Computed values

When the (100) face of tetragonal VCoNiSi6 (vanadium cobalt nickel silicide) in I4mm, #107 (7.2 Å slab) is calculated with r2SCAN, the electron work function is 4.67 eV.
When the (110) face of cubic intermetallic MnAu2Al in Fm-3m, #225 (6.8 Å slab) is calculated with LDA, the electron work function is 4.80 eV.
We ran PBE on the (10-10) face of D019 Co3Mo (13.3 Å slab) and found that its electron work function is 4.60 eV.
When a 2D slab of monoclinic MnPSe3 in C2/m, #12 (2 monolayers) is calculated with LDA, the electron work function is 5.01 eV.
We ran PBE on the (010) face of orthorhombic intermetallic Ru2CoNi3Al6 in Cmmm, #65 (6.2 Å slab) and found that its electron work function is 4.83 eV.
We ran r2SCAN on the (010) surface of Sn2Sb2SeTe4 in Cm (9.1 Å film) and found that its electron work function is 4.57 eV.
We ran PBE on the (100) face of monoclinic intermetallic In6Al in C2/m, #12 (11.7 Å slab) and found that its electron work function is 3.86 eV.
When the (11-20) face of trigonal intermetallic CoRhAl in P3m1, #156 (5.4 Å slab) is calculated with PBEsol, the electron work function is 4.53 eV.